Calculated properties

According to PBEsol on HSE06 geometries, Mo on Si's site in 4H-SiC [P63mc] (4H polytype, charge 0, spin 1, on the quasi-cubic site of Si, about C3v symmetry, nucleus: C with 4 Si at 1.88 to 1.89 Å, 4.35 Å from the atom with the most spin, mean of 6 alike) has an isotropic ¹³C hyperfine coupling a of 1.92 MHz, an axial ¹³C hyperfine coupling b (A∥ = a + 2b) of 0.33 MHz and a net spin on the atom (in its Voronoi cell) of 0.004 electrons. According to r2SCAN on HSE06 geometries, a Be_C-Be_C pair in C [Fd-3m] (charge 0, spin 1, about C3v symmetry, nucleus: C with 3 C at 1.50 to 1.57 Å and 1 Be at 1.60 Å, 2.99 Å from the atom with the most spin, mean of 3 alike) (remark: in a test radical the isotropic part was over 25% off the all-electron value) has an isotropic ¹³C hyperfine coupling a of 11.9 MHz and an axial ¹³C hyperfine coupling b (A∥ = a + 2b) of 4.98 MHz.